Simulation summary

crystal	space group	case	method	remark	result	measured
cubic KTaO$_{3}$	-	-	vdW-DF	-	mean electron mass 0.42 m_e	electron mass = 0.69 m_e (perovskite)
TiVGe2	Pmm2	+1.5% shear strain between [001] and [010]	revPBE	-	density of states within about 0.2 eV of the Fermi level 0.666 states/eV per atom; mean Fermi velocity 3.932 10⁵ m/s	-
ilmenite MgSnO$_{3}$	-	-	HSE06@PBE	-	theoretical smallest direct gap 4.330 eV	-
CoPdGe	P$\bar{6}$2m	-	LDA	-	density of states within about 0.2 eV of the Fermi level 1.036 states/eV per atom; spin polarisation near the Fermi level -42.36 %; largest spin moment on one atom 0.499 μB	-
GeSi$_{2}$O$_{6}$	C2	under biaxial strain of +1.5% in the (001) plane	GLLB-SC	-	theoretical band gap 7.79 eV	-
VN	P6$_{3}$mc	-	PBE	-	density of states at the Fermi level 0.471 states/eV per atom; mean Fermi velocity 2.310 10⁵ m/s; energy relative to the WC type structure 354.6 meV/atom	-
Ba$_{2}$TiMnSb$_{4}$	I$\bar{4}$m2	shear strain of +0.75% between the [110] and [001] directions	MACE-MPA-0 (machine-learned potential)	-	energy relative to the unstrained cell -0.886 meV/atom; shear stress 0.116 GPa	-
VIrSi	F$\bar{4}$3m	-	LDA	-	shear modulus (Hill average) 80.93 GPa; Young's modulus (Hill average) 216.8 GPa; elastic constant C11 306.1 GPa; elastic constant C12 185.2 GPa; elastic constant C44 98.41 GPa; Poisson's ratio (Hill average) 0.340	-
CaMnPb$_{2}$	I$\bar{4}$m2	under biaxial strain of -1% in the (001) plane	PBE	-	volume 26.8 Å³/atom	-
ordered SrHf$_{0.5}$Zr$_{0.5}$O$_{3}$	P2$_{1}$/c	under biaxial strain of +1.6% in the (001) plane	PBE	-	volume 14.3 Å³/atom	-
4H-Au	P63/mmc	+0.75% uniaxial strain along [0001]	TPSS	doubtful: the k-mesh, or the interpolation on it, may be too coarse	density of states within about 0.2 eV of the Fermi level 0.290 states/eV per atom	-
GaAlN2	P4/mmm	-	PBEsol	-	volume 8.9 Å³/atom	-
NbSi	Cmmm	-	PET-OMat-S (machine-learned potential)	-	volume 16.0 Å³/atom	-
GaTe	-	sheet, +2% biaxial strain in its plane	PBEsol	-	hole mass (harmonic mean over directions) 1.496 m_e; energy relative to the unstrained cell 5.918 meV/atom; mean in-plane stress, positive in tension 1.386 N/m	-
SrNi$_{2}$As$_{2}$	I4/mmm	under biaxial strain of -2.4% in the (001) plane	PBE	-	volume 18.3 Å³/atom	-
Ga$_{2}$Al$_{2}$N$_{3}$P	Pmm2	-	LDA	without LO-TO splitting	top optical phonon 685 cm-1	-